Computed values

Crystal, Space group, System, Method, Remark, Result
"InCl3 adsorbed on bare Si(100), with buckled dimers (p(2×2))", -, "coverage 0.85 per nm², intact", r2SCAN+rVV10, "this method missed its lab check; partly dissociated, with a bond stretched by over 18%; counts from the monomer, though the vapour can be largely dimers; at best metastable, as a reacted form is lower in r2SCAN+rVV10", ΔE_ads (negative means binding) -3.57 eV
cubic diamond (carbon), -, "Rh on a lattice site (Rh_C), defect charge of +1", r2SCAN + T-matrix, not checked against measurements, frequency of resonant phonon scattering 6.2 THz
Ta (single atom) / free-standing pristine 1L 1H-WS2, -, -, r2SCAN+rVV10, not checked against measurements; a trap on the path costs more to leave; assumes that the spin changes freely, "permeation barrier across the sheet, referenced to the landing site 1.95 eV"
La-doped monoclinic Hf0.5Zr0.5O2 (P21/c) with La on 12.5% of cation sites and charge-compensating vacancies on 3.12% of O sites, -, "zero external stress, random alloy modelled by one Hf14Zr14La4O62 SQS", r2SCAN+rVV10, not checked against measurements, E − E_Pca2_1 -0.3 meV per formula unit
electron-induced dipolar dissociation of gaseous AsOCl into Cl⁻ and AsO⁺, -, -, CCSD(T)//ωB97X-D3(BJ), not checked against measurements, thermochemical threshold at 0 K 8.12 eV
tetragonal ordered Ge0.25Si0.75, P-4m2, "Si-site Rh (Rh_Si), at the 1c lattice site of an ordered alloy, surrounded by 4 silicon atoms averaging 2.36 Å from the site", DFT (r2SCAN), the spin is unsure, "number of singly occupied orbitals in the +1 charge state 0.0; number of singly occupied orbitals in the 0 charge state 1; number of singly occupied orbitals in the -1 charge state 0.0; local magnetic moment on the Rh atom in charge state 0, within its PAW sphere 0.21 Bohr magnetons"
isolated neutral Cd–Bi atom pair, -, "lowest state found, impact parameter b = 0, vs. E_cm", scalar-relativistic ωB97M-V, not checked against measurements, distance of closest approach r_0 at E = 300 eV 1.035 angstrom; distance of closest approach r_0 at E = 1000 eV 0.773 angstrom; distance of closest approach r_0 at E = 3000 eV 0.568 angstrom
amorphous SiO2 bearing 4.1 OH groups per square nanometer, -, "Si atom (in Cl3Si2; bonded to 3 Cl and Si) of the adsorbed product of the step O-H* + (O)2Si(SiCl3)Cl* → (O)3Si(SiCl3)* + HCl (earlier: Si2Cl6 binds at O-H and loses Cl as HCl, then the grafted group loses Cl as HCl to another O-H; SiCl3 = trichlorosilyl), surface coverage 0.69 nm⁻²", r2SCAN+rVV10, "one small patch, and a learned potential made the glass; the surface is metastable, as it has a lower form; the product may have lower forms", smallest bonded Si–Cl distance 2.03 angstrom; longest Si–Cl bond 2.04 angstrom; internuclear distance of the silicon-silicon bond 2.32 angstrom; z coordinate relative to the highest non-hydrogen atom of the slab without adsorbate 2.2 angstrom
"vacancy-compensated Sm-doped Pca2₁ HfO2, Sm on 18.8% of cation sites and vacancies on 4.69% of O sites", -, "zero external stress, random alloy modelled by one Hf26Sm6O61 SQS", hybrid DFT (HSE06), not checked against measurements; the polar phase is strongly distorted, a lattice parameter 5.253 angstrom; cell length b 5.136 angstrom; lattice constant c 5.157 angstrom
amorphous In-Ga-Zn-O (In:Ga:Zn = 2:1:2), -, "Zn atom (bonded to 4 O; 2.47 Å from the defect) at interstitial H (charge -1; as H on metal; nearest metals Zn at 1.6 Å, In at 2.1 Å, Zn at 2.5 Å, Ga at 2.5 Å and Zn at 3.2 Å)", LAK on r2SCAN geometries, such values missed their lab check; a learned potential made the glass; usually not the lowest form at this charge; includes a lasting rearrangement of the glass, ⁶⁷Zn quadrupole coupling C_Q (eQV_zz/h) -13.6 MHz
"reactant-side complex (gas-phase protolysis, SiHCl3 + N2H4 → SiHCl2NHNH2 + HCl)", -, singlet state, ωB97M-V//ωB97X-D3(BJ), not checked against measurements, enthalpy at 298 K with respect to the infinitely separated reactants -26.9 kJ mol⁻¹
MgAl2O4 spinel, Fd-3m, interstitial As, r2SCAN with HSE06 band edges, a lower state may be missing; an unsure finite-size correction; such peaks were too low in GaN, PL peak position for radiative electron capture by the +3 charge state 1.11 eV